Relaxed structures from a DFT study of Nb on Hf's site next to interstitial F in HfO2 (P21/c)

They can include metastable forms and reference structures, such as a clean host or a free molecule. Learned potentials proposed many of the starting structures, and made any amorphous part.

A periodic cell (FHf47NbO96, charge +1, net moment 1 μB), relaxed in HSE06:
145
Lattice="-4.2463 10.3485 -5.2284 4.2463 10.3485 5.2284 11.134 -5.1742 -5.2284" pbc="T T T"
Hf 7.728 7.57 -9.01
O 6.26 6.461 -7.928
O 6.686 3.945 -7.698
O 6.71 9.085 -7.739
O 8.811 6.42 -7.495
O 8.521 1.724 -7.032
O 3.418 6.876 -7.045
Hf 5.106 2.8 -6.752
Hf -0.021 7.971 -6.755
Hf 5.128 7.975 -6.741
Hf 7.332 0.208 -6.317
Hf 2.22 5.388 -6.316
Hf 7.335 5.357 -6.256
Hf 2.216 10.56 -6.316
Hf 7.357 10.558 -6.316
O 9.157 9.607 -6.092
O 9.044 -0.876 -6.029
O 3.934 4.29 -6.014
O -1.214 9.451 -6.007
O 3.918 9.463 -6.027
O 9.065 4.289 -5.907
F 8.005 7.436 -5.857
O 10.893 -3.837 -5.353
O 0.645 11.676 -5.352
O 5.767 1.337 -5.336
O 10.902 1.34 -5.342
O 0.644 6.504 -5.345
O 5.761 6.461 -5.307
O 10.824 6.467 -5.342
O 5.776 11.684 -5.335
O 10.91 11.698 -5.332
O 6.268 3.842 -5.115
O 1.11 9.023 -5.098
O 6.204 9.042 -5.109
O -2.127 11.286 -4.486
O 8.08 0.877 -4.431
O 2.954 6.051 -4.427
O 2.966 11.241 -4.447
O 8.079 11.205 -4.418
O 8.094 5.79 -4.188
Hf 9.813 10.15 -4.152
Hf 9.79 -0.207 -4.142
Nb 9.766 4.888 -4.076
Hf 4.667 4.964 -4.125
Hf -0.441 10.138 -4.134
Hf 4.667 10.129 -4.136
Hf 9.803 15.314 -4.124
Hf 6.879 2.352 -3.705
Hf 12.034 2.364 -3.693
Hf 1.773 7.543 -3.696
Hf 6.94 7.549 -3.742
Hf 12.001 7.532 -3.72
Hf 1.786 12.722 -3.709
Hf 6.903 12.717 -3.694
Hf 12.035 12.731 -3.693
O 8.629 -1.707 -3.399
O 8.704 3.405 -3.446
O 3.481 3.464 -3.4
O 3.478 8.647 -3.4
O 8.647 8.614 -3.446
O -1.658 8.683 -3.368
O -1.696 13.822 -3.372
O 3.493 13.827 -3.411
O 8.629 13.809 -3.413
O 10.415 6.353 -2.789
O 10.459 1.246 -2.72
O 5.333 1.251 -2.736
O 0.191 6.438 -2.726
O 5.336 6.429 -2.726
O 0.249 11.61 -2.738
O 5.331 11.599 -2.726
O 10.465 11.607 -2.727
O 5.338 16.779 -2.736
O 5.798 -1.262 -2.492
O 0.663 3.919 -2.511
O 5.813 3.906 -2.502
O 10.897 3.933 -2.511
O 0.669 9.087 -2.469
O 5.827 9.072 -2.519
O 10.926 9.075 -2.5
O 0.642 14.246 -2.484
O 5.814 14.265 -2.503
O 2.519 1.688 -1.834
O 7.648 1.717 -1.83
O 12.74 1.758 -1.798
O 2.525 6.868 -1.821
O 7.628 6.923 -1.809
O 12.733 6.887 -1.83
O 2.531 12.054 -1.818
O 7.646 12.056 -1.818
O 2.517 17.217 -1.83
Hf -0.92 2.807 -1.558
Hf 4.226 2.798 -1.524
Hf 9.368 2.774 -1.494
Hf -0.896 7.969 -1.515
Hf 4.243 7.967 -1.534
Hf 9.344 7.984 -1.525
Hf -0.915 13.155 -1.534
Hf 4.237 13.154 -1.527
Hf 1.327 0.201 -1.112
Hf 1.331 5.39 -1.095
Hf 6.464 5.397 -1.097
Hf 11.593 5.385 -1.073
Hf 1.33 10.578 -1.089
Hf 6.455 10.558 -1.095
Hf 1.327 15.737 -1.085
O 3.024 4.267 -0.774
O 8.188 4.299 -0.822
O 13.309 4.309 -0.784
O 3.027 9.452 -0.792
O 8.185 9.478 -0.809
O 3.04 14.644 -0.797
O 4.881 6.495 -0.11
O 10.029 6.512 -0.133
O 4.885 11.675 -0.119
O 5.356 3.847 0.12
O 10.5 3.843 0.114
O 0.216 3.856 0.083
O 5.359 9.014 0.104
O 10.49 9.024 0.122
O 0.239 14.166 0.107
O 5.362 14.191 0.109
O 0.239 19.385 0.129
O 0.181 9.044 0.175
O 2.071 6.05 0.801
O 7.213 6.055 0.783
O 12.342 6.061 0.801
O 2.065 11.233 0.782
O 7.202 11.224 0.785
O 2.08 16.416 0.798
Hf 3.778 4.948 1.097
Hf 8.923 4.964 1.081
Hf 3.784 10.13 1.072
Hf 8.909 10.128 1.089
Hf 3.789 15.306 1.079
Hf 6.014 7.535 1.521
Hf 11.152 7.555 1.535
Hf 6.017 12.716 1.52
O 2.596 8.649 1.826
O 7.724 8.64 1.818
O 2.587 13.81 1.804
O 4.44 6.424 2.503
O 4.436 11.601 2.492
O 4.919 9.086 2.723
Hf 3.349 7.98 3.708

A periodic cell (FHf47NbO96), relaxed in HSE06:
145
Lattice="-4.2463 10.3485 -5.2284 4.2463 10.3485 5.2284 11.134 -5.1742 -5.2284" pbc="T T T"
Hf 7.791 7.491 -8.986
O 6.241 6.467 -7.937
O 6.703 3.965 -7.697
O 6.706 9.08 -7.717
O 8.783 6.477 -7.422
O 8.529 1.718 -7.036
O 3.412 6.88 -7.044
Hf -0.032 7.966 -6.752
Hf 5.132 2.822 -6.745
Hf 5.125 7.986 -6.731
Hf 7.345 0.21 -6.313
Hf 2.221 5.394 -6.311
Hf 7.413 5.458 -6.292
Hf 2.202 10.567 -6.314
Hf 7.353 10.554 -6.311
O 9.162 9.616 -6.098
O 9.05 -0.887 -6.019
O 3.928 4.293 -6.021
O -1.226 9.426 -6.021
O 3.89 9.462 -6.02
O 9.077 4.283 -5.903
F 7.938 7.553 -5.621
O 10.885 -3.857 -5.361
O 0.637 11.69 -5.36
O 5.775 1.328 -5.343
O 10.904 1.331 -5.34
O 0.639 6.508 -5.343
O 5.757 6.469 -5.315
O 10.826 6.451 -5.328
O 5.773 11.695 -5.331
O 10.908 11.699 -5.335
O 6.26 3.831 -5.109
O 1.089 9.036 -5.088
O 6.158 9.079 -5.09
O -2.104 11.314 -4.635
O 2.955 11.257 -4.452
O 8.092 0.872 -4.432
O 2.958 6.064 -4.433
O 8.083 11.212 -4.421
O 8.102 5.769 -4.171
Hf 9.809 -0.23 -4.133
Nb 9.765 4.885 -4.073
Hf 4.689 4.972 -4.142
Hf 4.646 10.144 -4.128
Hf -0.485 10.162 -4.141
Hf 9.819 10.152 -4.15
Hf 9.811 15.317 -4.125
Hf 6.886 2.353 -3.718
Hf 12.033 2.358 -3.692
Hf 1.763 7.549 -3.694
Hf 12.003 7.533 -3.716
Hf 6.941 7.574 -3.736
Hf 1.769 12.731 -3.702
Hf 6.914 12.721 -3.691
Hf 12.032 12.738 -3.696
O 8.619 -1.7 -3.39
O 8.714 3.386 -3.448
O 3.484 3.482 -3.414
O -1.665 8.691 -3.367
O 3.465 8.656 -3.391
O 8.637 8.661 -3.396
O -1.691 13.823 -3.388
O 3.486 13.834 -3.406
O 8.638 13.814 -3.408
O 10.42 6.36 -2.78
O 10.462 1.241 -2.717
O 5.336 1.255 -2.745
O 0.188 6.434 -2.726
O 5.336 6.434 -2.727
O 0.254 11.604 -2.74
O 5.336 11.608 -2.726
O 10.472 11.614 -2.729
O 5.336 16.776 -2.735
O 5.786 -1.263 -2.487
O 0.667 3.915 -2.509
O 5.817 3.91 -2.502
O 10.896 3.935 -2.507
O 0.664 9.082 -2.459
O 5.816 9.08 -2.511
O 10.936 9.076 -2.486
O 0.63 14.233 -2.483
O 5.812 14.267 -2.502
O 2.544 1.677 -1.899
O 7.645 1.717 -1.828
O 12.738 1.759 -1.797
O 2.521 6.864 -1.82
O 7.635 6.922 -1.808
O 12.741 6.883 -1.826
O 2.538 12.045 -1.822
O 7.66 12.06 -1.819
O 2.513 17.196 -1.837
Hf -0.908 2.802 -1.544
Hf 4.227 2.805 -1.54
Hf 9.365 2.772 -1.494
Hf -0.891 7.971 -1.51
Hf 4.239 7.967 -1.534
Hf 9.348 7.99 -1.516
Hf -0.997 13.1 -1.54
Hf 4.233 13.158 -1.53
Hf 1.336 0.215 -1.143
Hf 1.33 5.38 -1.089
Hf 6.466 5.402 -1.101
Hf 11.593 5.387 -1.07
Hf 1.324 10.577 -1.091
Hf 6.463 10.566 -1.1
Hf 1.307 15.716 -1.088
O 3.025 4.263 -0.777
O 8.189 4.299 -0.823
O 13.302 4.302 -0.782
O 3.024 9.45 -0.79
O 8.18 9.472 -0.793
O 3.029 14.635 -0.79
O 4.882 6.497 -0.111
O 10.029 6.511 -0.126
O 4.89 11.678 -0.126
O 0.227 3.835 0.097
O 10.502 3.848 0.118
O 5.36 3.855 0.119
O 5.358 9.015 0.101
O 10.489 9.023 0.129
O 0.232 14.163 0.128
O 5.355 14.201 0.105
O 0.238 19.381 0.12
O 0.192 9.033 0.177
O 2.076 6.049 0.802
O 7.216 6.057 0.777
O 12.342 6.062 0.803
O 2.071 11.24 0.779
O 7.21 11.232 0.77
O 2.076 16.417 0.795
Hf 3.782 4.94 1.103
Hf 8.924 4.963 1.082
Hf 3.784 10.127 1.068
Hf 8.909 10.127 1.091
Hf 3.779 15.306 1.082
Hf 6.01 7.531 1.521
Hf 11.153 7.553 1.541
Hf 6.025 12.723 1.503
O 7.717 8.64 1.818
O 2.589 8.652 1.826
O 2.588 13.813 1.815
O 4.434 6.417 2.502
O 4.439 11.604 2.479
O 4.911 9.072 2.706
Hf 3.348 7.981 3.708

A periodic cell (FHf47NbO96, charge -1, net moment 1 μB), relaxed in HSE06:
145
Lattice="-4.2463 10.3485 -5.2284 4.2463 10.3485 5.2284 11.134 -5.1742 -5.2284" pbc="T T T"
Hf 7.774 7.535 -8.937
O 6.203 6.413 -7.958
O 6.606 3.874 -7.706
O 6.674 9.074 -7.749
O 8.55 1.702 -7.052
O 8.519 6.853 -7.063
O 3.385 6.913 -7.034
Hf 5.109 7.983 -6.751
Hf -0.017 7.956 -6.74
Hf 7.343 10.565 -6.37
Hf 7.315 0.241 -6.325
Hf 2.23 5.379 -6.323
Hf 7.309 5.363 -6.314
Hf 2.221 10.564 -6.301
O 4.079 4.429 -6.119
O 9.04 -0.879 -6.03
O 9.037 4.29 -6.023
O 9.032 9.438 -6.031
O -1.186 9.48 -6.042
O 3.938 9.474 -6.008
O 10.901 1.332 -5.358
O 5.766 11.668 -5.356
O 10.886 11.69 -5.36
O 10.89 -3.846 -5.343
O 5.7 1.299 -5.339
O 0.656 6.517 -5.34
O 5.784 6.53 -5.338
O 10.887 6.51 -5.344
O 0.654 11.682 -5.334
O 6.252 3.83 -5.099
O 1.125 9.025 -5.101
O 6.253 9.035 -5.11
O 8.144 11.308 -4.621
O 8.072 0.893 -4.449
O 2.967 6.03 -4.438
O 8.082 6.063 -4.439
O -2.161 11.233 -4.449
O 2.978 11.237 -4.421
Hf 9.786 -0.219 -4.167
Hf 4.701 4.967 -4.148
Hf 9.787 4.959 -4.146
Hf -0.449 10.137 -4.144
Hf 4.693 10.142 -4.123
Hf 9.771 10.159 -4.138
Hf 9.788 15.297 -4.131
Hf 6.877 2.367 -3.71
Hf 12.035 2.376 -3.725
Hf 1.79 7.543 -3.703
Hf 12.014 7.549 -3.697
Hf 6.904 7.562 -3.696
Hf 1.78 12.723 -3.687
Hf 6.927 12.673 -3.741
Hf 12.018 12.727 -3.7
O 8.606 -1.7 -3.407
O 3.516 3.475 -3.413
O 8.602 3.469 -3.41
O 3.508 8.641 -3.415
O -1.649 8.665 -3.404
O 8.596 8.674 -3.39
O -1.652 13.815 -3.416
O 3.497 13.812 -3.393
O 8.565 13.836 -3.386
O 10.451 1.255 -2.752
O 5.326 1.254 -2.713
O 0.208 6.442 -2.735
O 5.339 6.44 -2.735
O 10.447 6.428 -2.729
O 0.204 11.602 -2.729
O 5.397 11.642 -2.705
O 10.513 11.603 -2.75
O 5.344 16.755 -2.717
O 5.81 -1.259 -2.478
O 0.675 3.919 -2.505
O 5.816 3.92 -2.49
O 10.927 3.915 -2.508
O 0.684 9.092 -2.503
O 5.815 9.131 -2.477
O 10.915 9.091 -2.482
O 0.662 14.258 -2.494
O 5.827 14.258 -2.493
O 7.989 11.65 -2.17
O 12.793 1.684 -1.892
O 7.648 1.698 -1.825
O 2.509 1.753 -1.804
O 2.532 6.881 -1.83
O 7.654 6.871 -1.822
O 12.771 6.871 -1.819
O 2.529 12.052 -1.817
O 2.506 17.226 -1.802
Nb 9.252 13.117 -1.552
Hf -0.888 2.802 -1.537
Hf 4.233 2.805 -1.522
Hf 9.355 2.8 -1.539
Hf -0.894 7.983 -1.534
Hf 4.253 7.995 -1.519
Hf 9.36 7.981 -1.51
Hf -0.913 13.142 -1.527
Hf 4.247 13.159 -1.499
Hf 1.342 0.234 -1.108
Hf 1.339 5.39 -1.105
Hf 6.467 5.386 -1.085
Hf 11.582 5.385 -1.09
Hf 1.338 10.567 -1.082
Hf 1.316 15.737 -1.085
Hf 6.549 10.634 -1.039
O 3.056 4.304 -0.801
O 8.175 4.28 -0.789
O 13.279 4.266 -0.778
O 3.032 9.457 -0.795
O 3.005 14.63 -0.791
O 8.157 9.409 -0.722
F 6.993 12.757 -0.466
O 4.897 6.495 -0.123
O 10.012 6.492 -0.112
O 4.818 11.65 -0.106
O 0.232 3.843 0.105
O 5.364 3.84 0.124
O 10.492 3.829 0.103
O 0.224 9.026 0.105
O 5.354 8.996 0.111
O 10.502 9.005 0.125
O 0.206 14.205 0.132
O 5.272 14.261 0.138
O 0.233 19.381 0.123
O 7.203 6.023 0.803
O 2.085 6.059 0.77
O 12.33 6.056 0.795
O 2.065 11.229 0.799
O 2.066 16.424 0.784
O 7.089 10.964 1.018
Hf 8.931 4.942 1.094
Hf 3.791 4.957 1.082
Hf 3.812 10.147 1.081
Hf 8.912 10.095 1.137
Hf 3.767 15.318 1.1
Hf 6.03 7.539 1.522
Hf 11.144 7.544 1.529
Hf 6.065 12.722 1.469
O 7.794 8.519 1.821
O 2.601 8.656 1.815
O 2.583 13.826 1.83
O 4.449 6.427 2.485
O 4.448 11.612 2.501
O 4.928 9.087 2.731
Hf 3.349 7.979 3.687

A periodic cell (FHf47NbO96, charge +1, net moment 1 μB), relaxed in DD-r2SCAN (22% exact exchange):
145
Lattice="-4.2408 10.328 -5.2028 4.2408 10.328 5.2028 11.0645 -5.164 -5.2028" pbc="T T T"
Hf 7.669 7.555 -8.971
O 6.21 6.446 -7.882
O 6.639 3.939 -7.663
O 6.667 9.065 -7.702
O 8.749 6.412 -7.441
O 8.448 1.739 -6.98
O 3.37 6.883 -6.992
Hf 5.064 2.791 -6.717
Hf -0.036 7.952 -6.722
Hf 5.088 7.958 -6.706
Hf 7.279 0.207 -6.285
Hf 2.191 5.375 -6.284
Hf 2.187 10.537 -6.284
Hf 7.302 10.534 -6.283
Hf 7.277 5.342 -6.221
O 9.103 9.597 -6.072
O 8.999 -0.853 -6.015
O 3.913 4.303 -6.002
O -1.21 9.449 -5.996
O 3.898 9.467 -6.016
O 9.011 4.292 -5.884
F 7.96 7.422 -5.812
O 10.816 -3.828 -5.323
O 5.72 1.337 -5.303
O 10.829 1.339 -5.309
O 0.62 6.495 -5.313
O 5.716 6.453 -5.277
O 10.747 6.454 -5.305
O 0.621 11.657 -5.321
O 5.728 11.663 -5.301
O 10.836 11.676 -5.3
O 6.228 3.832 -5.092
O 1.098 9.004 -5.079
O 6.166 9.025 -5.086
O -2.141 11.248 -4.461
O 8.017 0.857 -4.39
O 2.915 6.021 -4.387
O 2.925 11.2 -4.407
O 8.016 11.164 -4.378
Hf 9.736 -0.203 -4.12
Nb 9.71 4.885 -4.053
Hf 4.634 4.959 -4.102
O 8.028 5.769 -4.149
Hf -0.449 10.124 -4.118
Hf 4.636 10.114 -4.114
Hf 9.757 10.133 -4.128
Hf 9.748 15.287 -4.103
Hf 6.837 2.352 -3.684
Hf 11.965 2.362 -3.674
Hf 1.753 7.534 -3.677
Hf 6.899 7.54 -3.723
Hf 11.934 7.522 -3.698
Hf 1.766 12.701 -3.689
Hf 6.86 12.696 -3.676
Hf 11.964 12.711 -3.674
O 8.596 -1.724 -3.4
O 3.47 3.439 -3.402
O 8.663 3.382 -3.441
O 3.467 8.611 -3.401
O 8.612 8.582 -3.439
O -1.65 8.657 -3.362
O -1.683 13.778 -3.366
O 3.481 13.78 -3.41
O 8.594 13.762 -3.413
O 10.352 6.344 -2.763
O 5.296 1.248 -2.717
O 10.396 1.241 -2.699
O 0.177 6.425 -2.707
O 5.299 6.416 -2.709
O 0.233 11.587 -2.718
O 5.293 11.575 -2.706
O 10.401 11.584 -2.707
O 5.301 16.744 -2.716
O 5.772 -1.257 -2.485
O 0.662 3.915 -2.503
O 5.784 3.902 -2.492
O 10.845 3.929 -2.503
O 0.666 9.072 -2.462
O 5.8 9.058 -2.511
O 10.876 9.063 -2.491
O 0.64 14.22 -2.474
O 5.786 14.24 -2.495
O 2.492 1.704 -1.815
O 7.594 1.733 -1.802
O 12.662 1.773 -1.77
O 2.497 6.874 -1.795
O 7.576 6.928 -1.782
O 12.654 6.894 -1.802
O 2.5 12.05 -1.79
O 7.592 12.053 -1.791
O 2.489 17.202 -1.805
Hf -0.915 2.799 -1.549
Hf 4.205 2.79 -1.517
Hf 9.321 2.767 -1.485
Hf 4.222 7.949 -1.526
Hf -0.893 7.953 -1.505
Hf 9.299 7.966 -1.515
Hf -0.912 13.128 -1.521
Hf 4.215 13.126 -1.519
Hf 1.321 0.201 -1.107
Hf 1.322 5.377 -1.09
Hf 6.432 5.385 -1.092
Hf 11.535 5.372 -1.065
Hf 6.422 10.534 -1.09
Hf 1.321 10.553 -1.082
Hf 1.318 15.704 -1.08
O 3.021 4.277 -0.785
O 8.162 4.311 -0.834
O 13.257 4.32 -0.796
O 3.026 9.453 -0.805
O 8.16 9.481 -0.82
O 3.038 14.635 -0.808
O 4.852 6.484 -0.105
O 9.976 6.501 -0.123
O 4.857 11.654 -0.113
O 0.225 3.845 0.079
O 5.339 3.839 0.116
O 10.458 3.834 0.109
O 5.342 8.995 0.099
O 10.448 9.005 0.117
O 0.245 14.135 0.103
O 5.344 14.162 0.104
O 0.246 19.345 0.125
O 0.191 9.025 0.167
O 2.052 6.02 0.815
O 7.168 6.024 0.797
O 12.274 6.029 0.817
O 2.044 11.192 0.798
O 7.159 11.184 0.798
O 2.062 16.368 0.811
Hf 3.767 4.942 1.093
Hf 8.887 4.958 1.078
Hf 3.773 10.114 1.069
Hf 8.873 10.112 1.085
Hf 3.777 15.281 1.076
Hf 5.99 7.524 1.513
Hf 11.104 7.543 1.528
Hf 5.993 12.694 1.511
O 2.603 8.613 1.801
O 7.709 8.604 1.792
O 2.594 13.766 1.78
O 4.421 6.41 2.496
O 4.417 11.578 2.484
O 4.91 9.069 2.705
Hf 3.348 7.962 3.691

A periodic cell (FHf47NbO96), relaxed in DD-r2SCAN (22% exact exchange):
145
Lattice="-4.2408 10.328 -5.2028 4.2408 10.328 5.2028 11.0645 -5.164 -5.2028" pbc="T T T"
Hf 7.724 7.477 -8.945
O 6.183 6.452 -7.892
O 6.656 3.958 -7.663
O 6.664 9.059 -7.68
O 8.719 6.449 -7.394
O 8.456 1.733 -6.985
O 3.364 6.887 -6.99
Hf 5.091 2.813 -6.709
Hf -0.048 7.947 -6.716
Hf 5.084 7.968 -6.696
Hf 7.292 0.208 -6.28
Hf 2.192 5.381 -6.279
Hf 7.358 5.439 -6.262
Hf 2.173 10.543 -6.278
Hf 7.301 10.529 -6.277
O 9.11 9.612 -6.079
O 9.005 -0.865 -6.005
O 3.909 4.307 -6.008
O -1.223 9.425 -6.007
O 3.872 9.464 -6.006
O 9.022 4.282 -5.876
F 7.924 7.537 -5.589
O 10.81 -3.848 -5.33
O 5.728 1.329 -5.308
O 10.831 1.33 -5.306
O 10.746 6.434 -5.291
O 0.616 6.498 -5.308
O 5.723 6.465 -5.286
O 0.615 11.67 -5.325
O 5.725 11.672 -5.297
O 10.835 11.678 -5.302
O 6.224 3.824 -5.087
O 1.075 9.018 -5.064
O 6.127 9.057 -5.069
O -2.112 11.285 -4.612
O 8.031 0.854 -4.391
O 2.923 6.037 -4.394
O 2.916 11.216 -4.409
O 8.02 11.172 -4.38
Hf 9.754 -0.226 -4.111
Hf 4.659 4.966 -4.12
O 8.038 5.751 -4.133
Hf -0.494 10.149 -4.117
Hf 4.618 10.127 -4.106
Hf 9.763 10.135 -4.125
Hf 9.754 15.289 -4.103
Nb 9.71 4.883 -4.049
Hf 6.845 2.354 -3.696
Hf 11.964 2.356 -3.671
Hf 1.744 7.54 -3.674
Hf 11.935 7.523 -3.693
Hf 6.903 7.563 -3.715
Hf 1.749 12.71 -3.679
Hf 6.871 12.699 -3.671
Hf 11.963 12.717 -3.676
O 8.584 -1.715 -3.389
O 8.672 3.365 -3.439
O 3.474 3.459 -3.414
O 3.455 8.621 -3.39
O 8.602 8.63 -3.385
O -1.657 8.664 -3.36
O -1.683 13.78 -3.378
O 3.474 13.788 -3.403
O 8.603 13.766 -3.408
O 10.357 6.351 -2.752
O 10.399 1.235 -2.696
O 5.299 1.252 -2.723
O 0.175 6.42 -2.705
O 5.302 6.421 -2.71
O 0.242 11.581 -2.716
O 5.299 11.583 -2.706
O 10.408 11.59 -2.708
O 5.298 16.741 -2.713
O 5.76 -1.258 -2.477
O 0.665 3.91 -2.5
O 5.789 3.905 -2.492
O 10.844 3.93 -2.498
O 5.791 9.065 -2.502
O 10.886 9.063 -2.475
O 0.624 14.205 -2.471
O 5.786 14.241 -2.493
O 0.66 9.066 -2.45
O 2.517 1.692 -1.879
O 7.592 1.732 -1.799
O 12.658 1.775 -1.768
O 2.494 6.868 -1.793
O 7.584 6.926 -1.779
O 12.662 6.889 -1.797
O 2.51 12.04 -1.792
O 7.606 12.056 -1.79
O 2.484 17.179 -1.811
Hf -0.904 2.794 -1.534
Hf 4.206 2.796 -1.53
Hf 9.318 2.763 -1.484
Hf 4.219 7.948 -1.525
Hf -0.888 7.953 -1.498
Hf 9.305 7.973 -1.502
Hf -1.01 13.064 -1.525
Hf 4.212 13.129 -1.52
Hf 1.327 0.213 -1.141
Hf 1.321 5.366 -1.082
Hf 6.433 5.388 -1.094
Hf 11.534 5.374 -1.062
Hf 6.43 10.542 -1.093
Hf 1.314 10.552 -1.083
Hf 1.295 15.68 -1.081
O 3.021 4.269 -0.784
O 8.163 4.309 -0.832
O 13.25 4.313 -0.794
O 3.022 9.45 -0.801
O 8.155 9.474 -0.802
O 3.026 14.624 -0.799
O 4.854 6.485 -0.105
O 9.976 6.5 -0.115
O 4.862 11.657 -0.119
O 0.234 3.826 0.093
O 5.342 3.846 0.117
O 10.46 3.837 0.115
O 5.341 8.996 0.097
O 10.448 9.004 0.127
O 0.235 14.13 0.126
O 5.338 14.173 0.1
O 0.247 19.342 0.116
O 0.202 9.013 0.172
O 2.056 6.019 0.817
O 7.172 6.026 0.792
O 12.272 6.031 0.82
O 2.05 11.198 0.795
O 7.166 11.191 0.784
O 2.057 16.368 0.81
Hf 3.769 4.931 1.103
Hf 8.887 4.956 1.08
Hf 3.772 10.11 1.064
Hf 8.873 10.111 1.09
Hf 3.768 15.281 1.079
Hf 5.986 7.519 1.514
Hf 11.103 7.542 1.536
Hf 6.001 12.702 1.495
O 2.596 8.616 1.803
O 7.701 8.604 1.794
O 2.596 13.768 1.792
O 4.414 6.403 2.496
O 4.42 11.58 2.472
O 4.902 9.055 2.688
Hf 3.346 7.962 3.692

A periodic cell (FHf47NbO96, charge -1, net moment 1 μB), relaxed in DD-r2SCAN (22% exact exchange):
145
Lattice="-4.2408 10.328 -5.2028 4.2408 10.328 5.2028 11.0645 -5.164 -5.2028" pbc="T T T"
Hf 7.709 7.522 -8.892
O 6.143 6.4 -7.911
O 6.556 3.869 -7.668
O 6.626 9.058 -7.715
O 8.475 1.718 -6.996
O 3.335 6.919 -6.978
O 8.444 6.857 -7.01
Hf -0.034 7.936 -6.701
Hf 5.067 7.965 -6.715
Hf 7.26 0.236 -6.29
Hf 7.252 5.348 -6.281
Hf 2.202 5.363 -6.287
Hf 2.191 10.541 -6.267
Hf 7.287 10.543 -6.341
O 4.051 4.439 -6.098
O 8.993 -0.86 -6.014
O 8.988 4.301 -6.007
O 8.984 9.437 -6.016
O -1.182 9.481 -6.026
O 3.915 9.475 -5.992
O 10.816 -3.837 -5.31
O 5.649 1.294 -5.303
O 10.827 1.332 -5.324
O 0.632 6.504 -5.303
O 5.735 6.52 -5.302
O 10.814 6.5 -5.309
O 5.714 11.646 -5.324
O 0.631 11.661 -5.297
O 10.812 11.671 -5.325
O 6.209 3.821 -5.072
O 1.112 9.005 -5.077
O 6.216 9.017 -5.087
O 8.083 11.279 -4.598
O 8.007 0.873 -4.406
O 2.928 6.001 -4.395
O 8.018 6.036 -4.398
O -2.176 11.191 -4.408
O 2.937 11.195 -4.378
Hf 9.729 -0.215 -4.144
Hf 4.669 4.962 -4.121
Hf 9.729 4.955 -4.122
Hf -0.456 10.12 -4.119
Hf 4.66 10.125 -4.099
Hf 9.709 10.147 -4.113
Hf 9.729 15.268 -4.104
Hf 6.831 2.366 -3.688
Hf 11.965 2.376 -3.707
Hf 1.77 7.532 -3.681
Hf 11.944 7.54 -3.676
Hf 6.859 7.552 -3.675
Hf 6.877 12.649 -3.726
Hf 1.76 12.701 -3.665
Hf 11.946 12.706 -3.676
O 8.567 -1.715 -3.404
O 8.562 3.445 -3.407
O 3.504 3.456 -3.399
O -1.636 8.629 -3.4
O 3.496 8.604 -3.412
O 8.553 8.647 -3.381
O -1.64 13.769 -3.413
O 3.486 13.766 -3.391
O 8.518 13.795 -3.379
O 5.286 1.251 -2.69
O 10.386 1.252 -2.733
O 0.195 6.427 -2.713
O 5.3 6.427 -2.712
O 10.382 6.416 -2.708
O 0.19 11.577 -2.706
O 5.356 11.617 -2.684
O 10.45 11.581 -2.726
O 5.305 16.717 -2.693
O 5.78 -1.254 -2.466
O 0.675 3.913 -2.497
O 5.789 3.915 -2.476
O 10.873 3.911 -2.499
O 0.682 9.077 -2.492
O 5.787 9.115 -2.465
O 10.86 9.075 -2.47
O 0.659 14.232 -2.482
O 5.804 14.225 -2.48
O 7.94 11.608 -2.17
O 12.714 1.7 -1.871
O 7.593 1.715 -1.795
O 2.48 1.769 -1.773
O 2.502 6.888 -1.799
O 7.6 6.875 -1.795
O 12.692 6.876 -1.792
O 2.498 12.049 -1.788
O 2.474 17.213 -1.771
Hf -0.885 2.793 -1.528
Hf 4.212 2.798 -1.507
Hf 9.306 2.793 -1.53
Hf -0.891 7.965 -1.522
Hf 4.23 7.976 -1.507
Hf 9.312 7.962 -1.496
Hf -0.912 13.114 -1.516
Hf 4.224 13.132 -1.491
Nb 9.187 13.08 -1.537
Hf 1.332 0.23 -1.1
Hf 1.329 5.376 -1.096
Hf 6.432 5.374 -1.075
Hf 11.521 5.372 -1.082
Hf 1.328 10.545 -1.074
Hf 1.304 15.704 -1.075
Hf 6.513 10.605 -1.032
O 3.054 4.317 -0.808
O 8.147 4.293 -0.799
O 13.223 4.274 -0.786
O 3.032 9.462 -0.807
O 3.005 14.623 -0.802
O 8.122 9.398 -0.717
F 7.007 12.729 -0.453
O 4.868 6.486 -0.113
O 9.957 6.482 -0.102
O 4.805 11.636 -0.101
O 0.239 3.834 0.101
O 5.346 3.831 0.124
O 10.447 3.82 0.1
O 0.23 9.009 0.102
O 5.337 8.979 0.109
O 10.458 8.986 0.125
O 0.21 14.178 0.132
O 5.26 14.228 0.133
O 0.239 19.342 0.121
O 2.065 6.028 0.786
O 7.159 5.994 0.82
O 12.259 6.028 0.81
O 2.049 11.193 0.813
O 2.046 16.372 0.803
O 7.046 10.934 1.033
Hf 8.893 4.936 1.093
Hf 3.778 4.952 1.083
Hf 3.8 10.132 1.079
Hf 8.871 10.078 1.139
Hf 3.757 15.291 1.096
Hf 6.005 7.529 1.519
Hf 11.093 7.533 1.526
Hf 6.045 12.702 1.467
O 7.775 8.486 1.803
O 2.609 8.624 1.789
O 2.591 13.781 1.806
O 4.43 6.413 2.483
O 4.431 11.589 2.494
O 4.918 9.072 2.716
Hf 3.346 7.961 3.672
